Q: What does LDA give for zinc on the silicon site (site 2 of 3) in Mg₉Si₅ (space group P6₃/m) (1-in-10 replacement)?
A: The density of states within about 0.4 eV of the Fermi level is 0.233 states/eV per atom.

Q: What does PBEsol give for Se substituting for Sb in CaCuSb (space group P63/mmc) (1 in 8)?
A: The density of states within about 0.4 eV of the Fermi level is 0.347 states/eV per atom.

Q: What does PBEsol give for Pb₃S₂Te(010) (space group C2/c) (19.5 Å thick)?
A: The electron affinity is 4.33 eV.

Task: estimate the r2SCAN+rVV10 result for a neutral V interstitial in Ca2VN3 (space group Cmc21) (36-atom cell).
Answer: net spin moment of the cell 1 μB and largest spin moment on one atom 0.422 μB

Q: What does WC give for a neutral F vacancy (5-fold site) in Cs2ZnF5 (space group P4/mmm) (32-atom cell, from the pure elements) (remark: doubtful: it includes the strain energy of another functional's geometry)?
A: The formation energy is 0.45 eV.

Q: What does PBEsol give for IrRh₂Ni₂Al₅ (space group R3m)?
A: The density of states within about 0.4 eV of the Fermi level is 0.412 states/eV per atom, the shear modulus (Hill average) is 49.20 GPa, the Young's modulus (Hill average) is 136.4 GPa, the elastic constant C11 is 337.6 GPa, the elastic constant C12 is 145.1 GPa and the elastic constant C13 is 119.2 GPa.

Q: What does HISS give for InGaPAs (space group Pmm2)?
A: The calculated band gap is 1.49 eV.

Task: estimate the PET-OMat-S (machine-learned potential) result for ZrIr₂Zn(110) (space group Fm-3m) (4.4 Å thick).
Answer: surface energy 1.69 J/m²

Task: estimate the r2SCAN result for CaLa5 (space group P4/mmm).
Answer: volume 38.1 Å³ per atom

Q: What does r2SCAN give for a neutral zinc vacancy defect in MnAgZn (space group P4/nmm) (simulation box of 24 atoms)?
A: The mean outward shift of the defect site's first shell of neighbours is -0.060 Å and the largest shift of a host atom is 0.335 Å.

Task: estimate the r2SCAN result for titanium on the vanadium site in ZrVGe (space group I4/mmm) (1-in-10 replacement).
Answer: substitution energy -0.25 eV

Q: What does WC give for a (110) film of YScPd2 (about 7 Å thick, with Ni for the outermost Pd)?
A: The calculated band gap is 0.00 eV.

Q: What does HSE06 give for AISe(11-20) (space group R-3m) (5.9 Å thick)?
A: The calculated band gap is 0.00 eV.
When bulk AgInSe2 (chalcopyrite, I-42d) is measured, the band gap is 1.2 eV (direct).

Task: estimate the PBEsol result for AuAg₂ (space group Immm).
Answer: density of states within about 0.2 eV of the Fermi level 0.258 states/eV per atom and mean Fermi velocity 11.88 10⁵ m/s

Task: estimate the AM05 result for lead on the bismuth site in Bi₂InS₄Cl (space group C2/m) (1-in-6 replacement) (remark: doubtful: the moment doesn't fit the electron count, so bands are partly filled on this k-mesh).
Answer: net spin moment of the cell 0.824 μB and largest spin moment on one atom 0.111 μB

Task: estimate the r2SCAN result for a neutral germanium vacancy defect (site 3 of 3) in Sn₂Ge₃Se₂Te₃ (space group R3m) (40-atom supercell, referenced to the pure elements).
Answer: formation energy -0.17 eV